Simulation summary

Formula	Space group	Case	Theory	Remark	Result
Mg3Ga2Al(010) surface	Ibam	t_film = 14.2 Å	r²SCAN	-	average nearest-neighbour interatomic distance 2.743 Å; slab thickness d between the centres of the outermost atoms 11.69 Å; min. internuclear distance 2.680 Å
Sc4ZrRh5	P4/mmm	(110) surface, 9.0 Å film	vdW-DF	-	density of states N(E) averaged over approximately EF ± 0.2 eV 0.644 states/eV per atom
Ag6ZnGa5	C2/m	-	PBEsol	without LO-TO splitting	highest-frequency Γ mode without LO–TO splitting 182 cm-1
InN(10-10) surface	-	t_film = 12.3 Å	SCAN	-	IP 5.27 eV
Sc3Al2N5	R-3m	N-site S (site 3 of 3), substitution level 1/20	TPSS	doubtful: it includes the strain energy of another functional's geometry	substitution energy E_sub 2.00 eV
BaFeSi3	I4mm	neutral Si vacancy (5-fold site), 25-atom cell, from the pure elements	r²SCAN	-	formation energy E_f -1.32 eV
InSiTe3	-	2D sheet	HSEsol	-	calculated largest gap near EF 1.444 eV; calculated E_gap (HOMO-LUMO) 1.444 eV
SnGeS2Se2	Cm	-	r2SCAN+D3(BJ)	doubtful: differences from other cells or methods may come from unequal k-meshes, smearings or other settings	CBM effective mass 0.39 m0
AgCrTe2(11-20) surface	R-3m	t_film = 5.9 Å	PBEsol+DMFT	-	highest long-lived on-site d-electron moment in the paramagnetic (PM) phase 3.923 μB; max. d-shell μ_inst 4.068 μB
MgZnMo2O8	P2	Mo-site vanadium (site 1 of 2), substitution level 1/4	r²SCAN	-	a-axis length 4.641 Å; unit cell dimension b 5.705 Å; unit-cell parameter c 4.875 Å; ⟨d⟩ from the doped site to its 4 NNs 1.788 Å; relative variation of the volume per atom -1.336 %
Ti3AsSe3(10-10) surface	P63/m	t_film = 8.5 Å	LDA	doubtful: it includes the strain energy of another functional's geometry	surface energy 1.14 J/m^2
Y2PbTe4(001) surface	C2/m	t_film = 20.4 Å	LDA	-	calculated minimum direct band gap 0.576 eV
UAu2	P6/mmm	(10-10) surface, 4.1 Å film	PBEsol	not the ground state	surface energy 1.65 J/m^2
Sc2Co2Zn(100) surface	Immm	t_film = 9.8 Å	r²SCAN	-	average nearest-neighbour interatomic distance 2.414 Å; slab thickness d between the centres of the outermost atoms 7.880 Å; min. internuclear distance 2.202 Å
SnSi7Ge8	P3m1	Si-site Bi (site 1 of 3), x_Bi = 14.3%	r²SCAN	-	a-axis length 8.083 Å; unit-cell parameter c 6.603 Å; ⟨d⟩ from the doped site to its 4 NNs 2.747 Å; relative variation of the volume per atom 5.668 %
6R-TaSe2	-	Ta-site Mg (site 1 of 2), substitution level 1/8	r2SCAN+D3(BJ)	doubtful: the cells may differ in a second way, such as a distortion that only some of them made, so their differences needn't come from the stated change	density of states N(E) averaged over approximately EF ± 0.4 eV 0.413 states/eV per atom